DFT results

triclinic Sn3GeRuP4 [P1, triclinic] by PBEsol0 (remark: doubtful: it includes the strain energy of another functional's geometry) -> energy of mixing from Ge4RuP4 and Sn4RuP4 in the P1 structure 26.29 meV/atom